{"compound": "Nb", "space_group": "Im-3m", "system": "dissolved Si", "method": "PBEsol on r2SCAN geometries", "remark": "the same calculation in r2SCAN missed its lab check on differences between solutes", "equilibrium activation energy of diffusion by vacancies, from its most stable site [eV]": 3.30}